We ran DFT-r2SCAN on CsYW2O8 in P-3m1 and found that its distance to the next valence band is 0.00 eV.